First-principles data

When the (11-20) surface of HgZn3S3Se (space group R3m) (9.8 Å film) is calculated with r²SCAN, the surface energy σ is 0.37 J/m².

We ran r²SCAN on Pt5Ge2(001) surface (space group #15) (11.1 Å film) and found that its surface energy σ is 1.67 J/m².

When MoNi2Si2(100) surface (space group #127) (16.8 Å film) is calculated with MACE-MPA-0 (machine-learned potential), the surface energy σ is 2.25 J/m².

We ran r²SCAN on ordered Mg0.5Zn0.5Te(110) surface (space group #122) (20.0 Å film) and found that its surface energy σ is 0.35 J/m².

When the (110) surface of Li2BrI (space group I-42d) (6.4 Å film) is calculated with PBEsol, the surface energy σ is 0.18 J/m².

When silver thiogallate(010) surface (space group #31) (15.8 Å film) is calculated with r²SCAN+D3(BJ) (remark: doubtful: it includes the strain energy of another functional's geometry), the surface energy σ is 0.45 J/m².

When the (11-20) surface of HfTi2C2N (space group P3m1) (9.3 Å film) is calculated with rev-vdW-DF2 (remark: doubtful: it includes the strain energy of another functional's geometry), the surface energy σ is 3.71 J/m².

We ran LDA on the (100) surface of CsHO (space group Pnma) (8.8 Å film) (remark: doubtful: it includes the strain energy of another functional's geometry) and found that its surface energy σ is 0.30 J/m².

We ran mBEEF on ordered Hf0.5Ti0.5TaGe(100) surface (space group #107) (5.7 Å film) (remark: doubtful: it includes the strain energy of another functional's geometry) and found that its surface energy σ is 2.36 J/m².

When the (100) surface of La3Pd2Si2N3 (space group I4/mmm) (5.8 Å film) is calculated with r²SCAN+SOC (remark: doubtful: it includes the strain energy of another functional's geometry), the surface energy σ is 1.37 J/m².

When indium bismuthide(100) surface (space group #87) (12.0 Å film) is calculated with PET-OMAD-S (machine-learned potential), the surface energy σ is 0.32 J/m².

We ran TM on the (110) surface of Ta4NbW (space group P4/mmm) (9.2 Å film) (remark: doubtful: it includes the strain energy of another functional's geometry) and found that its surface energy σ is 2.89 J/m².